We ran r²SCAN on an O atom (bonded to 2 In and 1 Ga; 3.85 Å from the defect) at two interstitial H from a split H2 (charge 0; as one H on metal and a hydroxyl; the metals nearest to either H are Zn at 1.9 Å, In at 1.9 Å, Ga at 2.4 Å, In at 2.5 Å and Zn at 3.2 Å) in InGaZnO4 in a low-density amorphous state at 4.75 g/cm³ (remark: such values missed their lab check; a learned potential made the glass) and found that its quadrupole coupling C_Q of ¹⁷O is 4.73 MHz and its field-gradient asymmetry η is 0.66.